compound, symmetry, case, theory, remark, result
Si_2O≡Si• center near the interface in model 2 of HfO₂/SiO₂ on Si(001), -, "0.5 Å into the Si from interface 1, the upper (001) face of Si against SiO2, total charge 0, reaction: Si• + HF → Si-F + H", LC-ωPBE, "one path at one site in one model; the released atom ends up bonded, not free; an end point may not be fully relaxed; not checked against measurements", energy of the transition state relative to the neutral dangling bond alone and HF in the gas 1.12 eV; energy of the final state relative to the neutral dangling bond alone and HF in the gas -2.30 eV
diffusion of the interstitial N in bulk Al3Sc, -, -, RPBE+D4, the same calculation in r2SCAN missed its lab check, migration barrier 1.06 eV
TiN(111) with a full layer of O on the sites of the next N layer and H on one O in three, -, "band of the umbrella of CH3 bonded to Si (3 modes per cell) at the reacting site after the step O-H* + SiMe3(NMe2) → O-SiMe3* + HNMe2, computational cell 0.9 nm² in area", rev-vdW-DF2, not checked against measurements; an idealized termination; the product may have lower forms, "infrared intensity (per cell, field normal to the surface) 20 km/mol"
"m-HfO₂(1̄11) bearing 2.3 nm⁻² terminal and 2.3 nm⁻² bridging OH, then with Br substituted for OH at 3.1 nm⁻²", -, "recoil ejection of Br from the surface, one trajectory with 6.028 eV imparted along the outward normal to Br lying 0.29 Å below the uppermost atom and held to the surface by 2 Br-Hf bonds, 1.31 nm² surface cell at 0 K", r²SCAN molecular dynamics, -, gain in potential energy (at 131.8 fs) 4.35 eV
polar orthorhombic (Pca21) Hf0.5Zr0.5O2 with Ti on 12.5% of the cation sites, -, "(001) film at -2% biaxial strain, one quasi-random Hf14Zr14Ti4O64 cell, single domain, axis 1 the long one and 3 along the polarization as counted from fluorite", r²SCAN+rVV10, not checked against measurements, "piezoelectric constant d33,f of a clamped film (along its normal) -2.18 pm/V"
O interstitial near the amorphous Al₂O₃/amorphous InGaZnO₄ interface, -, "host a-Al₂O₃, depth from interface 2: 0.9 Å, bonded neighbors: 2 O at q = +2, 3 Al at q = -2", HSE, one site in one model; a metastable level; this method missed its lab check, transition level above valence band of amorphous InGaZnO4 (-1/-2) 1.82 eV; transition level below conduction band of amorphous InGaZnO4 (-1/-2) 0.80 eV; transition level above valence band of amorphous Al2O3 (-1/-2) 1.66 eV; transition level below conduction band of amorphous Al2O3 (-1/-2) 3.78 eV
rhombohedral Sb2Te3, R-3m, interstitial Li, HSE06 + a hydrogenic model with r²SCAN's band mass, "an unsure finite-size correction; a lower state may be missing; spin-orbit coupling matters here, and is left out; this method missed its lab check", transition level above valence band (+1/0) 0.47 eV; transition level below conduction band (+1/0) 0.00 eV
1L CuLaP₂S₆ (CuInP₂S₆ prototype), -, "antipolar arrangement with alternate cell rows inverted, constrained to the polar-phase lattice", r²SCAN+rVV10, not checked against measurements, energy relative to the polar form -156.80 meV per 10-atom cell